1. wurtzite-structure AlN containing 8.33 at.% magnesium and 8.33 at.% hafnium relative to total cations, stress-free, one quasi-random Al40Mg4Hf4N48 cell: LDA (remark: the same calculation in r2SCAN+rVV10 missed its lab check) kt² 12.9 %
2. Be-doped wurtzite ZnO with Be on 8.33% of cation sites, (0001) film at +1% biaxial strain, one quasi-random Zn44Be4O48 cell: LDA (remark: not checked against measurements) kt² 8.8 %
3. wurtzite-structure AlN containing 12.5 at.% gallium and 12.5 at.% gadolinium relative to total cations, stress-free, one quasi-random Al36Ga6Gd6N48 cell: r2SCAN (remark: the same calculation in r2SCAN+rVV10 missed its lab check) kt² 6.5 %
4. wurtzite ZnO with S on 2.08% of the anion sites, stress-free, Zn48O47S cell: PBEsol (remark: not checked against measurements) kt² 6.8 %
5. wurtzite AlN with Sc on 4.17% of the cation sites, stress-free, one quasi-random Al46Sc2N48 cell: PBEsol (remark: the same calculation in r2SCAN+rVV10 missed its lab check) kt² 8.7 %
6. Ga-doped wurtzite Al$_{0.75}$Sc$_{0.25}$N with Ga on 16.7% of cation sites, (0001) film at +3% biaxial strain, one quasi-random Al28Sc12Ga8N48 cell: r2SCAN (remark: the same calculation in r2SCAN+rVV10 missed its lab check) kt² 24.4 %
7. Sc-doped wurtzite GaN with Sc on 41.7% of cation sites, stress-free, one quasi-random Ga28Sc20N48 cell: PBEsol (remark: not checked against measurements) kt² 13.5 %
8. wurtzite-structure AlN containing 16.7 at.% calcium and 16.7 at.% zirconium relative to total cations, (0001) film at +2% biaxial strain, one quasi-random Al32Ca8Zr8N48 cell: PBEsol (remark: the same calculation in r2SCAN+rVV10 missed its lab check) kt² 21.6 %
9. wurtzite-structure AlN containing 16.7 at.% calcium and 16.7 at.% germanium relative to total cations, stress-free, one quasi-random Al32Ca8Ge8N48 cell: r2SCAN (remark: the same calculation in r2SCAN+rVV10 missed its lab check) kt² 4.1 %
10. Lu-doped wurtzite AlN with Lu on 41.7% of cation sites, stress-free, one quasi-random Al28Lu20N48 cell: r2SCAN (remark: the same calculation in r2SCAN+rVV10 missed its lab check) kt² 18.1 %
11. wurtzite-structure AlN containing 16.7 at.% zinc and 16.7 at.% zirconium relative to total cations, (0001) film at +3% biaxial strain, one quasi-random Al32Zn8Zr8N48 cell: r2SCAN (remark: the same calculation in r2SCAN+rVV10 missed its lab check) kt² 22.1 %
12. wurtzite-structure AlN containing 16.7 at.% lithium and 16.7 at.% tantalum relative to total cations, stress-free, one quasi-random Al32Li8Ta8N48 cell: HSE06 (remark: the same calculation in r2SCAN+rVV10 missed its lab check; functionals disagree widely) kt² 28.3 %
13. wurtzite ZnO, (0001) film at -2% biaxial strain: LDA (remark: not checked against measurements) kt² 4.8 %
14. wurtzite-structure AlN containing 8.33 at.% magnesium and 8.33 at.% hafnium relative to total cations, (0001) film at +2% biaxial strain, one quasi-random Al40Mg4Hf4N48 cell: r2SCAN+rVV10 (remark: this method missed its lab check) kt² 19.2 %
15. wurtzite AlN with Zn on 16.7% of the cation sites and Ti on 16.7% of the cation sites, (0001) film at -3% biaxial strain, one quasi-random Al32Zn8Ti8N48 cell: LDA (remark: the same calculation in r2SCAN+rVV10 missed its lab check) kt² 2.5 %
16. wurtzite-structure GaN containing 8.33 at.% beryllium and 8.33 at.% silicon relative to total cations, stress-free, one quasi-random Ga40Be4Si4N48 cell: r2SCAN (remark: not checked against measurements) kt² 0.8 %
17. La-doped wurtzite Al$_{0.75}$Sc$_{0.25}$N with La on 2.08% of cation sites, stress-free, one quasi-random Al35Sc12LaN48 cell: LDA (remark: the same calculation in r2SCAN+rVV10 missed its lab check) kt² 18.2 %
18. wurtzite AlN with Ca on 8.33% of the cation sites and Hf on 8.33% of the cation sites, (0001) film at 0% biaxial strain, one quasi-random Al40Ca4Hf4N48 cell: LDA (remark: the same calculation in r2SCAN+rVV10 missed its lab check) kt² 11.5 %
19. In-doped wurtzite Al$_{0.83}$Sc$_{0.17}$N with In on 16.7% of cation sites, stress-free, one quasi-random Al32Sc8In8N48 cell: HSE06 (remark: the same calculation in r2SCAN+rVV10 missed its lab check) kt² 9.5 %
20. La-doped wurtzite AlN with La on 16.7% of cation sites, filling adjacent (0001) planes one after another, stress-free, Al40La8N48 cell: HSE06 (remark: the same calculation in r2SCAN+rVV10 missed its lab check) kt² 4.7 %
21. In-doped wurtzite GaN with In on 16.7% of cation sites, (0001) film at +3% biaxial strain, one quasi-random Ga40In8N48 cell: PBEsol (remark: not checked against measurements) kt² 4.5 %
22. wurtzite ZnO with Mg on 75% of the cation sites, stress-free, one quasi-random Mg36Zn12O48 cell: r2SCAN+rVV10 (remark: not checked against measurements) kt² 23.7 %
23. Mg-doped wurtzite ZnO with Mg on 66.7% of cation sites, (0001) film at +1% biaxial strain, one quasi-random Mg32Zn16O48 cell: r2SCAN+rVV10 (remark: not checked against measurements) kt² 28.7 %
24. wurtzite-structure AlN containing 16.7 at.% magnesium and 16.7 at.% hafnium relative to total cations, (0001) film at +1% biaxial strain, one quasi-random Al32Mg8Hf8N48 cell: LDA (remark: the same calculation in r2SCAN+rVV10 missed its lab check) kt² 28.5 %
25. wurtzite ZnO with Na on 16.7% of the cation sites and Ga on 16.7% of the cation sites, stress-free, one quasi-random Zn32Na8Ga8O48 cell: LDA (remark: not checked against measurements; the gap is narrow, which makes responses unsure) kt² 8.5 %
26. Gd-doped wurtzite GaN with Gd on 8.33% of cation sites, (0001) film at +2% biaxial strain, one quasi-random Ga44Gd4N48 cell: r2SCAN (remark: not checked against measurements) kt² 4.7 %
27. Sc-doped wurtzite AlN with Sc on 41.7% of cation sites, (0001) film at -1% biaxial strain, one quasi-random Al28Sc20N48 cell: r2SCAN (remark: the same calculation in r2SCAN+rVV10 missed its lab check; functionals disagree widely) kt² 18.0 %
28. wurtzite-structure AlN containing 2.08 at.% lithium and 4.17 at.% silicon relative to total cations, stress-free, one quasi-random Al45Si2LiN48 cell: HSE06 (remark: the same calculation in r2SCAN+rVV10 missed its lab check) kt² 7.2 %
29. wurtzite-structure AlN containing 16.7 at.% calcium and 16.7 at.% zirconium relative to total cations, stress-free, one quasi-random Al32Ca8Zr8N48 cell: LDA (remark: the same calculation in r2SCAN+rVV10 missed its lab check) kt² 14.6 %
30. wurtzite-structure AlN containing 16.7 at.% beryllium and 16.7 at.% germanium relative to total cations, stress-free, one quasi-random Al32Be8Ge8N48 cell: r2SCAN (remark: the same calculation in r2SCAN+rVV10 missed its lab check) kt² 3.4 %
31. wurtzite GaN with Ca on 8.33% of the cation sites and Hf on 8.33% of the cation sites, stress-free, one quasi-random Ga40Ca4Hf4N48 cell: r2SCAN+rVV10 (remark: not checked against measurements) kt² 3.8 %
32. wurtzite-structure GaN containing 33.3 at.% calcium and 16.7 at.% tantalum relative to total cations, stress-free, one quasi-random Ga24Ca16Ta8N48 cell: LDA (remark: not checked against measurements; functionals disagree widely) kt² 16.5 %